First-principles data

Sc-doped wurtzite GaN (25% of cations replaced), dopants in full columns along [0001], stress-free, Ga36Sc12N48 cell, uniform polarization reversal through the layered hexagonal structure by r2SCAN meta-GGA => Psp (half the switching charge along c) 120.7 μC/cm²
wz-GaN with a cation-site Sc concentration of 45.8%, stress-free, one quasi-random Ga26Sc22N48 cell, lowest unconstrained path found for polarization reversal in 48 formula units by HSE06 on r²SCAN+rVV10 geometries => theoretical bandgap (at the transition state) 3.34 eV
Pca2₁ HfO₂ with Lu on 3.12% and Ta on 3.12% of the cation sites, stress-free, one quasi-random Hf30LuTaO64 cell, single domain, axis 1 the long one and 3 along the polarization as counted from fluorite by DFT-LDA (remark: not checked against measurements) => piezoelectric tensor element e33 -1.46 C/m², piezoelectric tensor element e31 -1.31 C/m², piezoelectric tensor element e32 -1.35 C/m², piezoelectric tensor element e15 -0.16 C/m², piezoelectric tensor element e24 0.72 C/m²
single oxygen vacancy flanked by 2 N that substitute for 2 O, near the interface of amorphous Al₂O₃ on amorphous InGaZnO₄, 1.2 Å into the amorphous Al2O3 from interface 1 by r2SCAN meta-GGA (remark: one site in one model; one charge is only metastable; the glass itself may hold the carrier; the defect moves or rebonds away from this site; includes a wider rearrangement of the stack; an unsure charge correction; the same calculation in HSE06 missed its lab check) => E(+4/+3) − EV, with EV of amorphous InGaZnO₄ 0.03 eV